Calculated properties

- intermetallic Y5Sc4Ga4 (I4/m, no. 87): DFT (r2SCAN) mean Bader charge on yttrium atoms 1.29 e, mean Bader charge on scandium atoms 1.03 e, mean Bader charge on gallium atoms -2.54 e
- intermetallic YAu3Al3 (P2_1/m, no. 11): DFT (r2SCAN) elastic modulus c46 12.5 GPa